Calculated properties

## Ta (space group No. 136), Li diffusing interstitially
PBEsol on r2SCAN geometries results
remark: not checked against measurements
dissolution energy of Li at the rate-limiting saddle point (reference: bulk lithium): 3.78 eV

## Hf (space group No. 194), Ag diffusing interstitially
PBEsol on r2SCAN geometries results
remark: not checked against measurements
dissolution energy of Ag at the rate-limiting saddle point (reference: bulk silver): 3.56 eV